DFT results

Within PBEsol on rescaled r²SCAN geometries, an isolated 0.49 nm thick (0001) slab of trigonal Ta2N in #164 (3 atomic layers, both faces Ta-terminated and cut 1.26 Å above the next N layer, 300 K, current along [11-20]) (remark: not checked against measurements) is found to have a conductance per unit width in the ballistic limit (Fermi energy shifted by -0.2 eV) of 5.53 G₀/nm, a conductance per unit width in the ballistic limit (Fermi energy shifted by -0.1 eV) of 5.28 G₀/nm, a conductance per unit width in the ballistic limit (Fermi energy shifted by +0.1 eV) of 5.87 G₀/nm and a conductance per unit width in the ballistic limit (Fermi energy shifted by +0.2 eV) of 6.18 G₀/nm.
A free-standing 5.06 nm thick (110) film of NiAl in Pm-3m (25 atomic layers, 300 K, current along [1-10]) was studied in r²SCAN (remark: not checked against measurements), where its conductance per unit width in the ballistic limit (Fermi energy shifted by -0.2 eV) equals 55.4 G₀/nm, its conductance per unit width in the ballistic limit (Fermi energy shifted by -0.1 eV) equals 56.8 G₀/nm, its conductance per unit width in the ballistic limit (Fermi energy shifted by +0.1 eV) equals 57.6 G₀/nm and its conductance per unit width in the ballistic limit (Fermi energy shifted by +0.2 eV) equals 56.6 G₀/nm.
An isolated 2 nm thick (101) slab of tetragonal Al3Zr in #139 (D023 structure, 41 atomic layers, both faces Al-terminated and cut 0.49 Å above the next Al layer, 300 K, current along [1-1-1]) was studied in PBEsol + non-self-consistent spin-orbit coupling on rescaled r²SCAN geometries (remark: not checked against measurements), where its width-normalised Sharvin conductance G_Sh/W equals 5.67 G₀/nm, its ballistic conductance per unit cross-sectional area equals 0.221 ×10¹⁵ S/m², its ballistic conductance per area normalized to the bulk value equals 0.701 and its (σ/τ)/(σ/τ)_bulk at equal constant τ equals 0.289.
An isolated 0.68 nm thick (11-20) slab of hexagonal Ru in #194 (5 atomic layers, with 5 O atoms/nm² adsorbed in an ordered layer on the top face, 300 K, current along [1-100]) was studied in PBEsol on rescaled r²SCAN geometries (remark: not checked against measurements; functionals differ widely on its moments), where its conductance per unit width in the ballistic limit (Fermi energy shifted by -0.2 eV) equals 5.02 G₀/nm, its conductance per unit width in the ballistic limit (Fermi energy shifted by -0.1 eV) equals 5.05 G₀/nm, its conductance per unit width in the ballistic limit (Fermi energy shifted by +0.1 eV) equals 5.18 G₀/nm and its conductance per unit width in the ballistic limit (Fermi energy shifted by +0.2 eV) equals 5.25 G₀/nm.